We ran r²SCAN on Ca8Ga2Sn (C2/m) and found that its Drude plasma frequency is 1.92 eV, its rms Fermi velocity ⟨v_F²⟩^(1/2) is 3.34 ×10⁵ m/s, its product of electrical resistivity ρ and carrier mean free path λ is 47.5 ×10⁻¹⁶ Ω m², its smallest intraband plasma frequency is 1.70 eV, its ω_p,max is 2.10 eV and its ρ_0λ along the best axis is 40.1 ×10⁻¹⁶ Ω m². When CaLa₂Mg (P4/mmm) is calculated with r²SCAN, the Drude plasma frequency is 2.23 eV, the rms Fermi velocity ⟨v_F²⟩^(1/2) is 2.65 ×10⁵ m/s, the product of electrical resistivity ρ and carrier mean free path λ is 28.6 ×10⁻¹⁶ Ω m², the smallest intraband plasma frequency is 1.81 eV, the ω_p,max is 2.41 eV and the ρ_0λ along the best axis is 25.8 ×10⁻¹⁶ Ω m². We ran r²SCAN on Ba2RhGa3 (P63/mmc) and found that its Drude plasma frequency is 3.45 eV, its rms Fermi velocity ⟨v_F²⟩^(1/2) is 4.27 ×10⁵ m/s, its product of electrical resistivity ρ and carrier mean free path λ is 19.0 ×10⁻¹⁶ Ω m², its smallest intraband plasma frequency is 3.43 eV, its ω_p,max is 3.49 eV and its ρ_0λ along the best axis is 18.2 ×10⁻¹⁶ Ω m². We ran r²SCAN on Nb6PtAg (Pm-3) and found that its Drude plasma frequency is 3.33 eV, its rms Fermi velocity ⟨v_F²⟩^(1/2) is 2.49 ×10⁵ m/s and its product of electrical resistivity ρ and carrier mean free path λ is 12.2 ×10⁻¹⁶ Ω m².